dissociation of adsorbed CH3CCHC into adsorbed CH2CCHC and H on Ru(10-15) by rev-vdW-DF2 => transition-state C–H bond length for the bond being broken 1.65 Å, TS imaginary mode frequency with a frozen slab (absolute value) 822 1/cm, Bader charge on the adsorbate in the transition state (net) -0.85 e, change in forward activation energy on including zero-point energy -0.12 eV
β-trisilicon tetranitride, Ti_i, charge +1, spin 3/2, about S6 symmetry, nucleus: Si with 4 N at 1.71 to 1.76 Å, 2.82 Å from the atom with the most spin, mean of 6 alike by r2SCAN on HSE06 geometries (remark: the isotropic part lacks core polarization) => Fermi-contact hyperfine coupling a for silicon-29 -0.80 MHz, axial spin-dipolar term b of the ²⁹Si A-tensor (A∥ = a_iso + 2b) -0.88 MHz